Simulation summary

[HSE] the Σ25 (710)[001] symmetric tilt grain boundary in diamond-cubic Si (remark: not checked against measurements): grain boundary formation energy = 0.738 J/m²
[ωB97M-V/C-PCM//B3LYP-D4] Ge-O bond-breaking step in wet etching of GeO2 (modeled by the Ge(OH)3-OGe(OH)3 cluster) by liquid water, in neat water with 3 additional explicit waters, associative route (remark: this method missed its lab check; in ωB97M-V/SMD it lies below a neighboring minimum, so is no barrier from that side): Gibbs free energy of the first transition state (Ge-O bond formation) relative to the separated reactants at 25 °C = 29.9 kJ/mol, ΔG of TS2 vs. separated reactants (H transfer, 25 °C) = 42.1 kJ/mol, ΔG(separated reactants → H-transfer TS3) at 25 °C = 43.5 kJ/mol
[ωB97M-V/C-PCM//B3LYP-D4] Si–O bond scission by H3PO4(aq) at Si(OH)2-O in the Si(OH)2O(SiH2O) ring model of strained SiO2, 3 additional explicit water molecules, 1 M etchant, associative mechanism (remark: this method missed its lab check; in ωB97M-V/SMD it lies below a neighboring minimum, so is no barrier from that side; a structure keeps a stray imaginary mode): ΔG of TS2 vs. separated reactants (H transfer, 25 °C) = 4.4 kJ/mol
[transition-state theory on rev-vdW-DF2//r2SCAN+rVV10] a-SiO2 with a surface OH coverage of 4.1 per nm², reaction O-[C3H9Si]* + Ir(acac)3 → O-Ir(acac)2* + [C3H9Si]acac (Ir(acac)3 = tris(acetylacetonato)iridium) at a full inhibitor layer of (dimethylamino)trimethylsilane (bound by SiMe3(NMe2) + H* → SiC3H9* + C2H7N; 2.8 per nm²), less one molecule per cell,, A = 1.45 nm², P = 10 Pa (remark: not checked against measurements; a higher saddle may lie on the way; one patch of a glass that a learned potential made; the slab has a lower form; with estimated vibrations): log10 of the net rate per site in s⁻¹ at 150 °C, for this reaction in the absence of competing ones = -37.3, log10 of the net rate per site in s⁻¹ at 250 °C, for this reaction in the absence of competing ones = -31.0, log10 of the net rate per site in s⁻¹ at 350 °C, for this reaction in the absence of competing ones = -26.8
[r2SCAN+rVV10] bare W(110), Mo(CO)6 adsorbed, 1.13 nm² cell (remark: the adsorbed molecule has a nearly broken bond): shortest distance from the molecule's C to the surface's W = 2.01 Å, shortest distance from the molecule's O to the surface's W = 2.05 Å, shortest distance from the molecule's Mo to the surface's W = 2.91 Å, relative lengthening of the molecule's most elongated Mo-C bond upon adsorption = 27 %, total Bader charge of the adsorbed molecule = -3.26 e
[r²SCAN] a-In-Ga-O (cation ratio In:Ga = 1:2), O atom (bonded to 1 In and 2 Ga; 3.16 Å from the defect) at an O vacancy (charge 0; the missing O was bonded to 2 In and 1 Ga; nearest metals Ga at 1.6 Å, In at 1.9 Å, In at 2.4 Å, Ga at 3.0 Å and Ga at 3.4 Å) (remark: not checked against measurements; a learned potential made the glass; with the core hole its sign may differ): initial-state O 1s binding energy relative to the average for oxygen in the defect-free film = -0.31 eV, initial-state oxygen 1s core-electron binding energy minus that of the same atom without the defect = 0.08 eV
[r2SCAN-D4//ωB97X-D3(BJ)] the gas-phase ion-pair formation e⁻ + IrCp(C2H4)(CO) → Ir(C2H4)(CO)⁺ + Cp⁻ + e⁻ (remark: not checked against measurements): 0 K thermochemical threshold energy = 10.05 eV
[r2SCAN+rVV10//rev-vdW-DF2] bond scission of adsorbed SiI2CH3 that gives CH3* and SiI2* on Si-terminated WSi2(112) with the tetragonal crystal structure (remark: the same calculation in rev-vdW-DF2 missed its lab check; only an estimate, as no saddle converged): activation energy from the adsorbed reactant = 1.06 eV